DFT results

bixbyite In2O3 in Ia-3, Au incorporated on the In sublattice, charge +1, spin 1/2, on the In site with 6 O at a mean 2.18 Å, about Ci symmetry, nucleus: O with 1 Au at 2.03 Å and 3 In at 2.22 to 2.27 Å, 2.03 Å from the atom with the most spin, mean of 4 alike; DD-PBE0 on HSE06 geometries (remark: this charge is never the stable one); Fermi contact hyperfine coupling a_iso of ¹⁷O: -7.68 MHz; anisotropic ¹⁷O hyperfine coupling constant b (A∥ = a + 2b): -4.77 MHz; ¹⁷O quadrupole coupling constant: -7.47 MHz; ∫(ρ↑ − ρ↓) dV over the atom's Voronoi cell: 0.024 electrons
GaF3(01-12) at its fivefold site, ligand transfer F* + SiHCl(CH3)2 → Cl* + SiHF(CH3)2, which hands Cl to a top Ga atom (originally bonded to 5 F), surface unit cell of 2.01 nm²; ωB97M-V//r2SCAN+rVV10 (remark: not checked against measurements; the ligand ends on another atom); reaction energy from the most strongly bound state found to the separated products: 1.41 eV
bare α-Al2O3(0001), O atom (bonded to C; one of 3 alike) of intact adsorbed dicobalt hexacarbonyl tert-butylacetylene, coverage 0.73 per nm²; r2SCAN ΔSCF on r2SCAN+rVV10 geometries (remark: not checked against measurements; a bond of the surface opens; less sure, as electrons probably drifted into a level that the hole pulls down); core-level O 1s binding-energy shift (relative to O bonded to C in gaseous CCTBA): -0.03 eV; final-state (screening) part of the O 1s shift (relative to O bonded to C in gaseous CCTBA): -0.82 eV
clean Ge(001)-2×1, band of the Ge-Si stretch of SiH bonded to two Cl and Ge (one mode per cell) at the reacting site after the step SiH2Cl2(g) → SiHCl2* + H* (at the two atoms of one dimer (bare Ge and bare Ge)), 2.6 nm² cell; DFT (PBEsol) (remark: the product may have lower forms); ω_harm: 338 1/cm
4H-SiC, B incorporated on the C sublattice next to a Si-on-C antisite, ground-state structure at each charge state q; hybrid DFT (HSE06) (remark: not checked against measurements); lowest eigenvalue of the elastic dipole tensor in charge state -1, with the Fermi level at the VBM (positive for lattice expansion): 27.5 eV; intermediate principal value of the force dipole tensor (elastic dipole, positive for dilation of the crystal) in the -1 charge state, EF at the valence band top: 28.9 eV; maximum eigenvalue of the elastic dipole tensor Pij for q = -1 and EF = E_VBM (positive = expansive): 33.4 eV
an adlayer of atomic B on Rh(100), 1.16 nm² cell; RPBE//rev-vdW-DF2 (remark: the surface itself rearranges; lies above a mixture of thinner and denser layers in rev-vdW-DF2); adlayer formation energy per adsorbate at 10.3/nm², with gaseous BH3 and H2 as reference states: -1.67 eV
amorphous In-Ga-O with In:Ga = 3:1, In atom (bonded to 6 O; 3.63 Å from the defect) at interstitial H (charge -1; as H on metal; nearest metals Ga at 1.7 Å, In at 2.3 Å, Ga at 2.9 Å, Ga at 3.2 Å and In at 3.3 Å); DFT (r2SCAN) (remark: such values missed their lab check, which had only other elements; a learned potential made the glass; usually not the lowest form at this charge); C_Q (e²qQ/h) of ¹¹⁵In: 129 MHz; quadrupolar asymmetry: 0.16
Ir(cod)Cp adsorbed on Ir(211), cod: 1,5-cyclooctadiene; rev-vdW-DF2 (remark: an adsorbate's ring lies on the surface, and has nearly left its metal); Bader net charge Q_ads: 0.25 e; ΔΦ_ads at an area of 1.82 nm² per adsorbate: -1.10 eV
amorphous In-Zn oxide (In:Zn = 2:1), Zn atom (bonded to 4 O; to 5 O without the defect; 2.46 Å from the defect) at interstitial H (charge -1; as H on metal; nearest metals In at 1.8 Å, Zn at 2.2 Å, Zn at 2.5 Å, In at 2.7 Å and In at 3.0 Å); DFT (r2SCAN) (remark: such values missed their lab check; a learned potential made the glass; usually not the lowest form at this charge; includes a lasting rearrangement of the glass); C_Q(⁶⁷Zn): 23.6 MHz; quadrupolar asymmetry: 0.70
aqueous-phase [NbO(C10H13N2O8)(H2O)], distorted pentagonal bipyramidal, singlet, ligand bound by 2 amine N and 3 carboxyl O, protonated at carboxyl O; ligand, in any protonation state: ethylenediaminetetraacetate; ωB97M-V/SMD//B3LYP-D4 with no outer waters; HOMO energy level (E_HOMO): -10.489 eV; lowest unoccupied molecular orbital (LUMO) energy (state may be diffuse): 0.230 eV; ΔG_solv (implicit solvent): -219.5 kJ/mol; molecular dipole moment: 12.72 D
vacant Ge site near the interface between a SiO2 layer and the underlying Si0.75Ge0.25(110) held at the in-plane lattice constant of Si, 2.8 Å from interface 1 on the Si0.75Ge0.25 side, site with 4 Si neighbors; hybrid DFT (HSE06) (remark: one site in one model; one charge is only metastable; a nearby site is lower; a lower state of another sort isn't counted; includes a wider rearrangement of the stack; not converged with the cell's size; this method missed its lab check; includes rebonding); optical (vertical) defect level for charge +1 → 0, referenced to the valence band edge of Si0.75Ge0.25: -0.02 eV; lattice relaxation energy following the vertical +1 → 0 transition: 0.62 eV; mass-weighted structural difference between the equilibrium geometries in charge states +1 and 0: 20.6 amu^½ Å
InGaZnO4 quenched into the amorphous state at 3 K ps⁻¹, O atom (bonded to 2 In and 1 Ga; to 2 In and 2 Ga without the defect; 1.45 Å from the defect) at an O vacancy (charge +2; the missing O was bonded to 2 In and 1 Ga; nearest metals In at 2.0 Å, Ga at 2.1 Å, Ga at 2.5 Å, In at 2.7 Å and Ga at 3.3 Å); DFT (r2SCAN) (remark: such values missed their lab check; a learned potential made the glass); electric quadrupole coupling constant C_Q of the O-17 nucleus: 4.82 MHz; quadrupolar asymmetry: 0.66